First-principles data

Al(CH3)Br* dissociation into AlBr* and CH3* on the Al/Sc-terminated Al3Sc(111) surface / harmonic transition-state theory on rev-vdW-DF2 (remark: this method missed its lab check on barriers) / log10 of the forward rate constant in s⁻¹ at 200 °C -0.1 / log10 of the forward rate constant in s⁻¹ at 300 °C 2.0 / log10 of the forward rate constant in s⁻¹ at 400 °C 3.5 / base-10 logarithm of the per-site reverse rate constant in s⁻¹ at 300 °C and unit coverages 6.1
gaseous MoF6, name: molybdenum hexafluoride / ωB97X-D3(BJ) / zero-point energy 0.403 eV / min. harmonic vib. freq. 122 cm-1 / max. harmonic vib. freq. 774 cm-1
exchange reaction TiF4(g) + Si2H6(g) → TiHF3(g) + SiH3SiH2F(g) / ωB97M-V//ωB97X-D3(BJ) (remark: not checked against measurements) / Δ‡H at 298 K (singlet PES, referenced to separated reactants) 107.5 kJ mol⁻¹
amorphous oxide of Ga and Zn in the atomic ratio 5:1, Ga atom (neighbours O at 1.86, 1.88, 1.96 and 2.00 Å; H at 1.78 Å; nearest metal Ga at 3.00 Å; 1.78 Å from the defect) at an O vacancy holding one H (charge 0; as H on metal; the missing O was bonded to 3 Ga; nearest metals Ga at 1.6 Å, Ga at 1.8 Å, Ga at 2.0 Å, Ga at 3.5 Å and Ga at 3.5 Å) / r²SCAN (remark: a learned potential made the glass; the structure isn't a minimum in HSE06; this form is never the stable one in HSE06) / l = 0 component of the spin population in the atom's PAW augmentation sphere 0.017 electrons / p-electron spin moment of the atom within its PAW sphere 0.025 electrons / d contribution to the atomic spin moment inside the PAW sphere 0.008 electrons
methylated a-SiO2 (SiOCH model) with 2.8 Si-CH3 and 1.4 OH per nm², reaction [C4H10O3Si]H* + RuO4 → [C4H10O3Si]RuO3(OH)* at a full inhibitor layer of butyltrihydroxysilane (bound by Si(nBu)(OH)3 → SiC4H11O3* + H*; 2.8 per nm²), less one molecule per cell,, in-plane cell area 1.45 nm², pressure of the gas 10 Pa / transition-state theory on HSE06-D3(BJ)//r2SCAN+rVV10 (remark: not checked against measurements; an unconfirmed saddle; its electronic state is in doubt; one patch of a glass that a learned potential made; the product can fall back, so it assumes a further step that takes 1 s; the slab may have a lower form; with estimated vibrations) / log10 of the site-normalized net reaction rate in s⁻¹ at 150 °C, with competing channels neglected -19.0 / log10 of the site-normalized net reaction rate in s⁻¹ at 250 °C, with competing channels neglected -17.9 / log10 of the site-normalized net reaction rate in s⁻¹ at 350 °C, with competing channels neglected -17.0
CH3CH(CH3)CHC(CH3)CH3 on Ru(10-15) / r2SCAN+rVV10//rev-vdW-DF2 (remark: the same calculation in rev-vdW-DF2 missed its lab check) / adsorption energy ΔE_ads (exothermic negative) -2.38 eV / ΔE_form (ref. CH4(g) and H2(g)) 3.36 eV
β-Si3N4(0001) with 6.0 NH2 and 6.0 NH per nm², reaction Hf-N-H* + WF6 → Hf-N-WF5* + HF (next cycle's ligand exchange; following N-H* + HfCl4 → N-HfCl3* + HCl and then N-HfCl3* + NH3 → N-HfCl2(NH2)* + HCl and then N-HfCl2(NH2)* + NH3 → N-HfCl(NH2)2* + HCl and then N-HfCl(NH2)2* + NH3 → N-Hf(NH2)3* + HCl; the grafted Hf is bonded to one N and two NH2 of the surface), 1.50 nm² cell / r2SCAN+rVV10 (remark: this method missed its lab check on barriers; other bonds change too) / forward barrier from an intermediate state 0.98 eV / energy of the transition state above the separated reactants -1.58 eV / reverse barrier height with respect to an intermediate 0.89 eV
rocksalt MgO/BeO (111) superlattice, alternating slabs of 3 and 1 cation planes, no applied stress, C2/m, pseudocubic basis (a ≤ b ≤ c), constant-strain value for one domain at 0 K / LDA (remark: not checked against measurements; the rock-salt cell is probably only metastable; r2SCAN+rVV10 misses the rise in permittivity seen in real (Be,Mg)O films) / smallest principal static dielectric constant εs,min 8.41 / second-largest principal static dielectric constant 11.0 / static relative permittivity εr (maximum principal value) 12.4
hydroxylated ZrO2(-111) in the monoclinic phase, with 4.5 bridging OH/nm², reaction C2H3O2* + H2O → AcOH + OH* at a full inhibitor layer of acetic acid (bound by AcOH + OH* → C2H3O2* + H2O; 4.5 per nm²), in-plane cell area 1.33 nm², pressure of the gas 10 Pa / transition-state theory on rev-vdW-DF2//r2SCAN+rVV10 (remark: r2SCAN+rVV10 missed its lab check on layers' densities and losses) / −kB d ln k_des/d(1/T) of the gaseous product at 250 °C 0.77 eV / log10[k_des(product) (s⁻¹)] at 250 °C 11.2
fcc Cu(111)/bcc Ta(110)/fcc Cu(111) sandwich with 2 atomic layers of Ta, films in order from the bottom, supercell of 14/10/14 surface cells, strained ≤ 2.1% to match, close-packed rows of each film at 9° then 9° to those of the film below, lower and upper leads as twin variants / LAK + Landauer transport (remark: the same calculation in r2SCAN missed its lab check on sharp joins of pure metals; an idealized interface) / areal resistance 1.90 fΩ m² / mean electron reflectance 68.0 % / area-normalized Landauer conductance 0.3579 ×10¹⁵ S/m²
gas-phase reaction HfCl3(OSiH3) → HfCl3 + OSiH3 / PBE0-D3(BJ) (remark: not checked against measurements) / DH_298 (bond dissociation enthalpy) 562.8 kJ mol⁻¹ / reaction entropy at 298 K and 1 bar 165 J/(mol K)
F on O's site in amorphous InGaZnO4 (cooled at 3 K/ps), at an O site originally bonded to Zn at 1.97 Å, In at 2.10 Å, In at 2.27 Å, In at 2.45 Å / DD-PBE0 (remark: a learned potential made the glass; not checked against measurements; one site in one model; includes a lasting rearrangement of the glass) / transition level (+1/−1) below Ec -0.11 eV
wurtzite GaN with Be on 6.25% of the cation sites and compensating vacancies on 2.08% of the N sites, stress-free, one quasi-random Ga45Be3N47 cell / r2SCAN+rVV10 (remark: not checked against measurements) / a 3.162 Å / unit-cell dimension along the c axis 5.161 Å
free-standing Al2O3(001) (θ parent phase, C2/m, thickness of 6 cation layers), orientation referred to a 11.8 Å × 2.9 Å × 5.6 Å cell, 2×1 periodic cell, after adsorption of 2 H2O per 34 Å² on each face / PBEsol on r2SCAN+rVV10 geometries (remark: not checked against measurements) / E_rel (refs. bulk R-3c α phase and free H2O, 0 K) 50.5 meV per cation / energy of the crystal that it was cut from relative to the bulk α (corundum, R-3c) phase 94.7 meV per cation
reactant complex of the gas-phase reaction HfCpCl3 + Si(OOH)(OSiH3)3 → Hf(OOSi(OSiH3)3)Cl3 + CpH, singlet; second reactant: a molecular model of a hydroperoxide; surface modeled: silica / r2SCAN-D4//ωB97X-D3(BJ) (remark: not checked against measurements) / ΔH_298 with respect to the isolated reactants -48.5 kJ mol⁻¹
clean W(110), ordered monolayer of the thiol C2H6S (R-SH → RS* + ½ H2, R = ethyl), coverage 4.04 molecules nm⁻², 2 per surface cell / optB88-vdW on rev-vdW-DF2 geometries (remark: not checked against measurements) / energy of reaction per attached molecule starting from the unfunctionalised substrate and the gas (negative if downhill) -2.47 eV
RuO2(110) (clean surface), surface Ru atom (bonded to 6 O; 1.1 Å below the surface's top heavy atom; one of 6 alike) / PBEsol ΔSCF on r2SCAN+rVV10 geometries / Ru 3d5/2 binding energy shift relative to the substrate peak 0.24 eV
interstitial O near the interface of amorphous HfO2 on amorphous SiO2, 1.8 Å into the amorphous HfO2 from interface 2, bonded to 4 Hf at charge +2, bonded to 2 Hf + 1 Si at charge -2 / HSE06 (remark: one site in one model; includes a wider rearrangement of the stack; the defect moves or rebonds away from this site; not converged with the cell's size; its depth differs with its charge; this method missed its lab check; includes rebonding) / ΔQ between the relaxed geometries of charge states 0 and -2 31.5 amu^½ Å
amorphous In-Ga oxide (In:Ga = 1:5), Ga atom (bonded to 4 O; to 5 O without the defect; 3.90 Å from the defect) at interstitial H (charge -1; as H on metal; nearest metals Ga at 1.7 Å, In at 2.3 Å, Ga at 2.5 Å, In at 2.8 Å and In at 3.1 Å) / HSE06 on r2SCAN geometries (remark: such values missed their lab check; a learned potential made the glass; usually not the lowest form at this charge) / ⁷¹Ga NMR quadrupolar coupling parameter C_Q -28.7 MHz
sinoite (Si2ON2), Pt_i / r2SCAN with HSE06 band edges (remark: a lower state may be missing) / zero-phonon transition energy for electron capture by the q = +1 defect 4.10 eV / lattice relaxation energy for electron capture by the +1 charge state 1.54 eV / mean energy of the phonons coupled to electron capture by a center of charge +1 58 meV / classical CC-diagram barrier to nonradiative electron trapping by a defect of charge +1 1.07 eV / luminescence band width at room temperature for capture of an electron by the defect with charge +1 0.78 eV
cation-terminated In0.5Ga0.5As(001) capped with Al2O3, O atom (bonded to 2 Al at 1.75 to 1.91 Å and 1 Ga at 2.00 Å; 4.4 Å from the defect's centre; 2.5 Å into the amorphous Al2O3 from the interface) at an As vacancy (charge +1; 1.9 Å into the In0.5Ga0.5As from the interface) in a stack / HSE06 (remark: one small model of the interface; the alloy is an ordered stand-in) / q_O (IAO, ground state) -0.86 e
gas-phase dissociative ionization e⁻ + SnCl2(NMe2)2 → SnCl2(NMe2)⁺ + NMe2 + 2 e⁻ / PBE0-D3(BJ)//ωB97X-D3(BJ) (remark: not checked against measurements) / thermochemical threshold at 0 K 9.97 eV
amorphous In-Zn oxide (In:Zn = 1:5), O atom (bonded to 1 In and 3 Zn; to 1 In and 4 Zn without the defect; 1.92 Å from the defect) at an O vacancy (charge +2; the missing O was bonded to 4 Zn; nearest metals Zn at 1.9 Å, Zn at 2.0 Å, Zn at 2.1 Å, Zn at 2.5 Å and Zn at 2.9 Å) / HSE06 on r2SCAN geometries (remark: such values missed their lab check; a learned potential made the glass; the sign means little, as η is near 1) / ¹⁷O NMR quadrupolar coupling parameter C_Q -1.71 MHz
Cu2O(100) with 5.6 bridging OH per nm² (a model of copper's native oxide), reaction O-H* + SiMe2(NMe2)2 → O-SiMe2(NMe2)* + HNMe2 (SiMe2(NMe2)2 = bis(dimethylamino)dimethylsilane), 1.43 nm² cell / HSE06-D3(BJ)//r2SCAN+rVV10 (remark: not checked against measurements) / ΔE, separated reactants → adsorbed products -1.81 eV / ΔE_rxn (separated reactants → separated products) -1.33 eV / byproduct desorption energy, E_des 0.48 eV
amorphous GeSe2 network, reaction Se-Se + HF → Se-F + H-Se of one molecule with one Se-Se bond, at one 2.31 Å bond picked as typical, with the attacked Se bonded to 1 Se and 1 Ge, and the leaving Se to 1 Se and 1 Ge at an angle of 100° to the bond / r2SCAN+rVV10 (remark: a learned potential made the glass) / calculated E_LUMO − E_HOMO at Γ for the starting cell without the molecule 1.04 eV / calculated zone-center band gap of the supercell with the intact molecule next to the reaction site 1.03 eV
shorted metal-ferroelectric-metal structure of Pca2_1 Hf0.5Zr0.5O2(111) with Ru(0001) as top and bottom electrodes, 6 cation planes thick, ordered alloy, hcp Ru strained to fit the film, abrupt single-domain model, polarization counted from cubic fluorite, with 1/2 O added for each outermost cation at its top interface, polarized toward the top interface, at the interface that the polarization points toward / r2SCAN+rVV10 (remark: not checked against measurements) / areal number density of film O to electrode Ru contacts 15.5 per nm² / closest O(film)···Ru(electrode) contact 1.94 Å / average length of interfacial contacts between O atoms of the film and Ru atoms of the electrode 2.14 Å / areal number density of film Hf to electrode Ru contacts 15.5 per nm² / closest Hf(film)···Ru(electrode) contact 3.01 Å / average length of interfacial contacts between Hf atoms of the film and Ru atoms of the electrode 3.54 Å
gas-phase reaction Hf(NEtMe)4 + HF → HfF(NEtMe)3 + HNEtMe / ωB97M(2)//PBE0-D3(BJ) (remark: not checked against measurements; the reactants first form a complex; a lower saddle may have been missed; the barrier from the reactants' complex may be much higher) / single-step enthalpy barrier at 298 K from separated reactants -46.6 kJ mol⁻¹
Ge(110), with one H on each top Ge atom, etch step (*Ge)(*GeH)2GeF + HF(g) + NH3(g) → (*Ge)(*GeH)GeF2 + *GeH2 + NH3(g) (HF breaking the Ge-Ge chain bond, with NH3 as the proton's relay), 1.36 nm² cell / HSE06-D3(BJ)//r2SCAN+rVV10 with a ωB97M-V cluster correction (remark: not checked against measurements) / ΔE_ads of the co-adsorbed reactant pair (negative if favorable) -0.90 eV / ΔE (separated reactants → separated products) 0.48 eV / reaction energy from separated reactants to adsorbed products 0.24 eV / energy required to desorb the volatile reaction product 0.23 eV
fluorinated β-Ga2O3(010) with 11.6 F/nm², reaction Ga(OiPr)2* + F* → Ga vacancy + GaF(OiPr)2(g) at a top Ga atom (originally bonded to 3 F and 2 O), surface area of 1.37 nm² per cell / ωB97M-V//r2SCAN+rVV10 (remark: not checked against measurements; a state may be metastable; the surface is metastable, as it has a lower form) / desorption energy (E_des) of the etch product 5.93 eV
hexagonal GaN, V_Ga–Si_Ga complex, charge state +1, total spin 3/2, approximate point group C1 / HSE06 (remark: a state with opposed spins is lower; the ground state is unsure) / summed spin population Σρ(Ga) -0.04 electrons / summed spin population Σρ(N) 3.04 electrons / summed spin population Σρ(Si) 0.00 electrons
monoclinic (P21/c) ZrO2 with Si on 6.25% of the cation sites, clamped to the polar phase's (001) plane at -2% biaxial strain, in its own lowest orientation, one quasi-random Zr30Si2O64 cell / LDA (remark: not checked against measurements; the monoclinic phase is strongly distorted) / tr(ε^S)/3 (static, relative) 19.2 / out-of-plane static dielectric constant (constant strain, long axis parallel to the film normal, twofold axis perpendicular to it) 17.4 / tr(ε∞)/3 5.20 / lowest principal clamped static permittivity ε^S 17.1 / intermediate principal component of the static permittivity tensor (clamped) 18.4 / greatest principal value of the static relative permittivity tensor at zero strain change 22.1
an isolated pair of neutral Ne and Zr atoms, lowest electronic state found, head-on collision, by centre-of-mass energy / scalar-relativistic MP2 (remark: not checked against measurements) / classical turning point at 1 eV 2.087 Å / classical turning point at 3 eV 1.762 Å / classical turning point at 10 eV 1.466 Å / classical turning point at 30 eV 1.198 Å / classical turning point at 300 eV 0.681 Å / classical turning point at 1000 eV 0.4675 Å